| Crystal | Space group | Theory | Result |
|---|---|---|---|
| LiIn2TiCl6 | P-1 | r2SCAN+U | nearest-neighbour Ti–Cl distance 2.39 Å; nearest-neighbour Li–Cl distance 2.53 Å; nearest-neighbour In–Cl distance 3.20 Å |
| V4Mo2Ge3C3 | C2/c | r²SCAN | nearest-neighbour V–C distance 2.03 Å; nearest-neighbour Mo–C distance 2.11 Å; nearest-neighbour V–Ge distance 2.60 Å |
| LaCo2Zn2 | C2/m | r²SCAN | first-neighbor distance r(Co–Co) 2.26 Å; nearest-neighbour Co–Zn distance 2.46 Å; nearest-neighbour La–Co distance 2.80 Å |
| TiCsGeI6 | C2, No. 5 | r2SCAN+U+rVV10 | nearest-neighbour Ti–I distance 2.82 Å; nearest-neighbour Ge–I distance 2.94 Å; nearest-neighbour Cs–I distance 3.77 Å |
| HgAuPd4As | P4/mmm, No. 123 | r²SCAN | nearest-neighbour Pd–As distance 2.50 Å; nearest-neighbour Au–Hg distance 2.87 Å |
| Zn2Ti | Fd-3m, No. 227 | r²SCAN | first-neighbor distance r(Zn–Zn) 2.50 Å; nearest-neighbour Ti–Zn distance 2.93 Å |
| Cu2CoMn3(PO4)6 | P1 | r2SCAN+U | nearest-neighbour P–O distance 1.49 Å; nearest-neighbour Mn–O distance 1.83 Å; nearest-neighbour Co–O distance 1.86 Å; nearest-neighbour Cu–O distance 1.98 Å |
| Rb2Li2HfTe4 | C222 | r2SCAN+rVV10 | nearest-neighbour Hf–Te distance 2.71 Å; nearest-neighbour Li–Te distance 2.79 Å; nearest-neighbour Rb–Te distance 3.85 Å |
| AlNi3 | Pmmn, No. 59 | r²SCAN | first-neighbor distance r(Ni–Ni) 2.46 Å; nearest-neighbour Ni–Al distance 2.48 Å |
| Ru2Nb3 | P4/mmm, No. 123 | r²SCAN | nearest-neighbour Nb–Ru distance 2.73 Å; first-neighbor distance r(Nb–Nb) 2.79 Å |
| PuSr2O5 | C2/c, No. 15 | r2SCAN+U | nearest-neighbour Pu–O distance 1.94 Å; nearest-neighbour Sr–O distance 2.45 Å |
| LaRuAsF | P4/nmm | r²SCAN | nearest-neighbour Ru–As distance 2.44 Å; nearest-neighbour La–F distance 2.60 Å |
| Ga3Na4Ge3O12I sodalite | - | r²SCAN | nearest-neighbour Ge–O distance 1.75 Å; nearest-neighbour Ga–O distance 1.83 Å; nearest-neighbour Na–O distance 2.28 Å; nearest-neighbour Na–I distance 3.03 Å |
| AgMg4 | R-3m, No. 166 | r²SCAN | nearest-neighbour Mg–Ag distance 2.89 Å; first-neighbor distance r(Mg–Mg) 3.13 Å |
| VNb2Te2Se4 | P3m1, No. 156 | r2SCAN+rVV10 | nearest-neighbour Nb–Se distance 2.61 Å; nearest-neighbour V–Te distance 2.69 Å |
| PuScK2O6 | Fm-3m, No. 225 | r2SCAN+U | nearest-neighbour Pu–O distance 2.00 Å; nearest-neighbour Sc–O distance 2.11 Å; nearest-neighbour K–O distance 2.91 Å |